Compound & Space group & Case & Functional & Result & expt. \\
\hline
orthorhombic (HPOI3)(AsF6) & Pnma & - & r²SCAN+rVV10 & formation energy per atom -1.58 eV atom⁻¹ & - \\
MnRhSi & Pnma & - & PBEsol+DMFT at 600 K with a fixed double counting, paramagnetic & band gap of the paramagnetic state from DMFT 0.0 eV; largest equal-time local moment along one axis in DMFT 3.62 μB; maximum single-axis long-lived local moment of the paramagnetic phase from DMFT 3.45 μB & - \\
cubic Ti2NbPd & Fm-3m & - & r²SCAN & ρ 7.66 g/cm3; energy relative to competing phases 92 meV per atom; cohesive energy (E_coh) 5.22 eV atom⁻¹; density of states at the Fermi level 1.06 per eV per atom & - \\
cryolite-type Na3InF6 & - & gap: G0W0 & the Bethe-Salpeter equation (on r²SCAN's bands) & BSE-calculated electron–hole binding energy of the lowest-lying spin-singlet exciton 2.170 eV; E(first bright exciton) − E(S_1) 274 meV; energy spacing from the lowest singlet exciton (S_1) to the first nondark one 274 meV; total oscillator strength of the lowest bright exciton 0.81 per nm³; polarization-maximized oscillator strength of the lowest bright excitonic transition 2.4 per nm³; exciton singlet–triplet splitting 503.8 meV & - \\
(10-12) trigonal LaCrTeO6 surface & P-31c & - & r²SCAN & surface energy γ 1.16 J m-2 & - \\
(001) tetragonal MgMnTe2 surface & P-4m2 & - & r²SCAN & surface energy γ 0.47 J m-2 & - \\
Th2N2Te & I4/mmm & - & r²SCAN & G-modulus 41 GPa; elastic modulus 106 GPa & - \\
beta-FeB & Pnma & double counting: fixed, bands: r2scan, kelvin: 600 & r²SCAN+DMFT at 600 K with a fixed double counting, paramagnetic & band gap of the paramagnetic state from DMFT 0.0 eV; long-time local moment from DMFT 0.79 μB; instantaneous on-site magnetic moment m_inst (DMFT) 1.86 μB & FeB (Pnma): band gap 0 eV (a metal, no gap) \\
orthorhombic Fe3Co5 & Cmmm & - & OFR2 & net magnetic moment μ 2.13 μ_B/atom & - \\
(01-15) rhombohedral Cu2TcI6 surface & R-3 & - & r²SCAN & surface energy γ 0.06 J m-2 & - \\
(151) monoclinic LiNi3AlO5 surface & C2/m & - & r²SCAN & ionization energy 4.73 eV & - \\
Th3AsN3 & R3m & - & the RPA on the volume (on r²SCAN's orbitals) & RPA equilibrium volume 19.49 Å3/atom & - \\